RPBE run on fcc Cu(001) / bcc Mo(001) junction, layers listed bottom to top, 8:5 commensurate supercell, up to 0.8% strain, close-packed directions misaligned by 18° between successive crystals (remark: the same calculation in r2SCAN missed its lab check; an idealized interface) finished: interfacial work of adhesion, Mo overlayer on Cu = 2.67 J m⁻²